Calculated properties

reaction Rh(acac)(cod)* → Rh(cyclo[CH2CH2CHCHCH2CHCHCH])(acac)* + H* on Rh(211) precovered with 11.2 B per nm², 1.78 nm² cell, acac: acetylacetonate, cod: 1,5-cyclooctadiene | harmonic transition-state theory on RPBE//rev-vdW-DF2 (remark: the surface itself rearranges; the barrier may be far too high, as the path may not begin at the reactant's lowest pose; may be too fast, as any rise to the separated fragments isn't counted; the reactant is unbound in this method, so this means little) | log10 of the rate constant of the forward reaction in s⁻¹ at 200 °C -1.3 | log10 of the rate constant of the forward reaction in s⁻¹ at 300 °C 1.2 | log10 of the rate constant of the forward reaction in s⁻¹ at 400 °C 2.9
hydroxylated m-HfO2(-111) with 2.3 terminal and 2.3 bridging OH groups per nm², band of the Hf-O stretch of OH bonded to two Hf (mixed with the antisymmetric W-F stretch of F bonded to Hf and W; antisymmetric Hf-O stretch of O bonded to three Hf and W; the lower in wavenumber of 2 such; one mode per cell) at the reacting site after the step O-H* + WF6 → O-WF5* + HF, 1.3 nm² cell | r²SCAN+rVV10 (remark: other bonds also changed, which the equation doesn't show; the product may have lower forms; less sure, as it couples to atoms that were held) | relative weight of the specified vibration in the band 45 %
the third transition state in the aqueous cleavage of the Si-O bond of Si(OSiH3)F2-OSiH3 (a cluster model of SiO2) by HF2⁻, 4 further explicit waters, etchant at 1 mol/L, associative path; at this point: H transfer | ωB97M-V/SMD//B3LYP-D4 | Si-O Wiberg bond order (bond to the leaving group) 0.42 | intrinsic atomic orbital (IAO) charge on the Si center 1.95 e | IAO atomic charge on the departing O atom -0.90 e
O-vacancy defect near the HfO2(100) (orthorhombic)/Al2O3 (amorphous) interface, 1.9 Å into the amorphous Al2O3 from interface 2, at a site bonded to 3 Al | HSE06 hybrid DFT (remark: one site in one model; not converged with the cell's size; a lower structure may be missing; this method missed its lab check) | trap energy above the o-HfO2 valence band maximum, +2/0 transition 3.74 eV | ε(+2/0) below the CBM of orthorhombic HfO2 2.29 eV | thermodynamic charge-state transition energy (+2/0) measured from the valence band top of amorphous Al2O3 3.30 eV | E_CBM(a-Al2O3) − ε(+2/0) 2.14 eV
amorphous In-Zn oxide (In:Zn = 1:2), O atom (bonded to 2 In and 2 Zn; 2.61 Å from the defect) at interstitial H (charge -1; as H on metal; nearest metals Zn at 1.6 Å, Zn at 1.8 Å, Zn at 2.5 Å, In at 2.9 Å and Zn at 3.3 Å) | r2SCAN meta-GGA (remark: not checked against measurements; a learned potential made the glass; usually not the lowest form at this charge; without the cell's charged background, about 0.2 eV higher per unit of positive charge; with the core hole its sign may differ) | initial-state contribution to the O 1s binding energy shift from the average over O atoms in the defect-free film -0.27 eV | initial-state chemical shift of the O 1s XPS binding energy from the same atom's defect-free value -0.07 eV
gaseous HfEtCl2, name: dichloro(ethyl)hafnium | binary-encounter-Bethe (BEB) theory on G0W0 levels//ωB97X-D3(BJ) (remark: not checked against measurements) | electron-impact total ionization cross section (TICS) at 8 eV 0.0683 Å² | electron-impact total ionization cross section (TICS) at 10 eV 0.391 Å² | electron-impact total ionization cross section (TICS) at 12 eV 0.934 Å² | electron-impact total ionization cross section (TICS) at 15 eV 3.35 Å² | electron-impact total ionization cross section (TICS) at 20 eV 7.74 Å² | electron-impact total ionization cross section (TICS) at 30 eV 13.3 Å²
tetragonal (P42/nmc) Hf0.5Zr0.5O2 with La on 6.25% of the cation sites and Ta on 6.25% of the cation sites, clamped to the polar phase's (001) plane at -2% biaxial strain, in its own lowest orientation, one quasi-random Hf14Zr14La2Ta2O64 cell | DFT (PBEsol) (remark: the same calculation in r2SCAN+rVV10 missed its lab check) | film energy relative to the polar orthorhombic phase (Pca2_1) film 10.8 meV per formula unit
4H-SiC (P63mc), Al on Si's site next to interstitial C, 4H polytype, charge -1, on the Si site with 4 C at 1.88 to 1.89 Å and the C site with 4 Si at 1.88 to 1.90 Å | r2SCAN meta-GGA (remark: such values missed their lab check) | C 1s XPS binding energy shift from the pristine host (initial-state approximation, one atom 3.1 Å away from the defect center) -0.62 eV | C 1s XPS binding energy shift from the pristine host (initial-state approximation, one atom 3.6 Å away from the defect center) -0.58 eV | C 1s XPS binding energy shift from the pristine host (initial-state approximation, one atom 3.7 Å away from the defect center) -0.61 eV | C 1s XPS binding energy shift from the pristine host (initial-state approximation, one atom 3.9 Å away from the defect center) -0.16 eV
trigonal intermetallic Ni2Al3 (P-3m1, No. 164), Na diffusing by the vacancy mechanism, on Al's site, paired with a vacancy of Al | optB86b-vdW on r²SCAN geometries (remark: the same calculation in r2SCAN missed its lab check; an upper bound) | activation energy of diffusion at a fixed vacancy concentration 0.59 eV
reaction H2* → 2 H* on Ni-terminated δ-Ni2Si(100) (axes b < a < c) precovered with 5.7 SiCl per nm², 1.05 nm² cell | harmonic transition-state theory on rev-vdW-DF2 (remark: this method missed its lab check on clean surfaces' barriers) | log10 of the rate constant of the forward reaction in s⁻¹ at 200 °C 11.8 | log10 of the rate constant of the forward reaction in s⁻¹ at 300 °C 12.0 | log10 of the rate constant of the forward reaction in s⁻¹ at 400 °C 12.2 | base-10 logarithm of the per-site reverse rate constant in s⁻¹ at 300 °C and unit coverages 10.5 | log10(reaction probability per collision from the gas) at 300 °C, site blocking by the layer ignored -0.5
F dopant at the O site of amorphous Ga-Zn-O with cation ratio Ga:Zn = 2:1, mean over 6 sites with 3 Ga around the replaced O | HSE06 hybrid DFT (remark: a learned potential made the glass; not checked against measurements) | O-vacancy filling reaction energy vs. ½F2 (q_empty = 0, q_filled = +1, E_F at CBM, favorable below zero) -3.90 eV | O-vacancy filling reaction energy vs. ½F2 (q_empty = +2, q_filled = +1, E_F at CBM, favorable below zero) -4.88 eV
the reactant complex of the gas-phase ligand exchange PtHF5 + AlH3 → PtH2F4 + AlH2F, triplet | PW6B95-D3(BJ)//ωB97X-D3(BJ) (remark: not checked against measurements; a species has a lower, rearranged form; strong spin-orbit coupling is left out) | H − H(separated reactants) at 298 K -400.1 kJ mol⁻¹